Simulation summary

According to r2SCAN+U, Ba2Co2PaO6 (R-3m) has a 5p orbital population per Ba atom (occupied states) of 5.9, a DOS-weighted average of E − E_VBM over occupied Ba 5p states of -13.04 eV, a 3d orbital population per Co atom (occupied states) of 7.4, a DOS-weighted average of E − E_VBM over occupied Co 3d states of -2.33 eV, a 6d orbital population per Pa atom (occupied states) of 1.7 and a DOS-weighted average of E − E_VBM over occupied Pa 6d states of -4.46 eV.
According to r2SCAN+U shifted to the HSE06 gap, La2CoAlO6 (R-3) has an ordinary refractive index at 589 nm of 2.22 and a RI at 589 nm (along c) of 2.20.
At the HSE06 level, Rb2HgPdF6 (Fm-3m) shows a theoretical bandgap of 2.40 eV.
According to r2SCAN, KNa2P3O9 (P-1) has an avg. Bader charge (K) of 0.89 e, an avg. Bader charge (Na) of 0.91 e, an avg. Bader charge (P) of 3.84 e and an avg. Bader charge (O) of -1.58 e.
At the r2SCAN level, BaSr2Ag2 (P4/mbm) shows an avg. Bader charge (Ba) of 0.51 e, an avg. Bader charge (Sr) of 1.19 e and an avg. Bader charge (Ag) of -1.44 e.
At the HSE06 level, RbH4Cl (Pmmn) shows a theoretical minimum direct band gap of 6.58 eV and a theoretical energy gap including spin-orbit interaction of 6.52 eV.
At the r2SCAN level, V2Ni8As (C2/m) shows an avg. Bader charge (V) of 1.07 e, an avg. Bader charge (Ni) of -0.24 e and an avg. Bader charge (As) of -0.24 e.
According to r2SCAN+U+rVV10, Ag6NiBr12 (R-3) has a 15 component of the elastic stiffness tensor in Voigt notation of 1.6 GPa.
At the r2SCAN+U+rVV10 level, Mn2ZrF8·6H2O (C2/c) shows a 44 component of the elastic stiffness tensor in Voigt notation of 15.2 GPa, a 55 component of the elastic stiffness tensor in Voigt notation of 14.4 GPa, a 66 component of the elastic stiffness tensor in Voigt notation of 14.6 GPa, a 15 component of the elastic stiffness tensor in Voigt notation of -2.0 GPa, a 25 component of the elastic stiffness tensor in Voigt notation of -3.1 GPa and a 35 component of the elastic stiffness tensor in Voigt notation of 2.6 GPa.
According to r2SCAN+U, TlMnMoF6 (P-31c) has a 4d orbital population per Mo atom (occupied states) of 3.9, a DOS-weighted average of E − E_VBM over occupied Mo 4d states of -2.63 eV, a 2p orbital population per F atom (occupied states) of 5.6 and a DOS-weighted average of E − E_VBM over occupied F 2p states of -4.61 eV.
According to r2SCAN+rVV10, BaAsSe2F (P-1) has a m_e* of 0.88 m₀.
According to r2SCAN+rVV10 shifted to the HSE06 gap, Sr2TeCl2 (P-3m1) has an ordinary refractive index at 589 nm of 2.07 and a RI at 589 nm (along c) of 2.03.
At the r2SCAN level, Sc4CoRh3 (Pmmm) shows a mean atomic volume of 16.3 Å³/atom.
According to HSE06, Cm2SiBr2 (P-3m1) has a theoretical bandgap of 0.00 eV.
According to r2SCAN+U, LaCuZnFeO6 (Pc) has an AFM ordering temperature (T_N) of 50 K, a T_MF of 73 K, a Weiss constant θ of -9.2 K, a bandwidth of the spin-wave dispersion of 14 meV, a maximum magnon velocity of 3.8 km s⁻¹ and a slowest spin-wave velocity v_sw of 2.1 km s⁻¹.
According to r2SCAN, LuMnSi (Pnma) has an interband part of Im ε(ω) at a photon energy of 0.5 eV of 35, an interband part of Im ε(ω) at a photon energy of 0.75 eV of 29, an interband part of Im ε(ω) at a photon energy of 1 eV of 24, an interband part of Im ε(ω) at a photon energy of 1.25 eV of 26, an interband part of Im ε(ω) at a photon energy of 1.5 eV of 25 and an interband part of Im ε(ω) at a photon energy of 2 eV of 14.
At the r2SCAN level, LaRhZn (C2/m) shows an avg. Bader charge (La) of 1.35 e, an avg. Bader charge (Rh) of -1.18 e and an avg. Bader charge (Zn) of -0.17 e.
According to r2SCAN, Sc4Ti2Ga3N3 (C2/c) has an avg. Bader charge (Sc) of 1.60 e, an avg. Bader charge (Ti) of 1.49 e, an avg. Bader charge (Ga) of -1.17 e and an avg. Bader charge (N) of -1.96 e.
According to r2SCAN, LaCoGe3 (Cmmm) has an unsigned quadrupole coupling constant (QCC) of Co of 37.8 MHz and a highest NQR transition frequency for Co of 8.07 MHz.
At the r2SCAN level, Y2Pd5Ga (I4mm) shows an interband part of Im ε(ω) at a photon energy of 3 eV of 12 and an interband part of Im ε(ω) at a photon energy of 5 eV of 7.7.
According to r2SCAN+rVV10, TlIn2PaBr8 (P2/m) has a conduction-band density-of-states effective mass of 25 m₀, an effective DOS N_c (T = 300 K) of 3.1e+21 cm⁻³, an energy separation to the next conduction band of 0.17 eV, an effective mass of a hole (m*_h) of 1.5 m₀, a density of states effective mass of holes of 1.4 m₀ and an effective density of states in the valence band at 300 K of 4.1e+19 cm⁻³.
At the r2SCAN level, BaPdCuSn2 (I-4m2) shows a 400–700 nm absorption cross section per volume of a sphere in water in the small-particle limit of 24 μm²/μm³ and a 700–1350 nm absorption cross section per volume of a sphere in water in the small-particle limit of 8.5 μm²/μm³.
According to r2SCAN, Y2Au4Zn3In (P-4m2) has a minimum gold–zinc bond distance d_min of 2.47 Å, a minimum gold–indium bond distance d_min of 2.74 Å and a minimum yttrium–gold bond distance d_min of 3.18 Å.
According to r2SCAN, AgMgAlF6 (P-31c) has a K_0 of 60 GPa.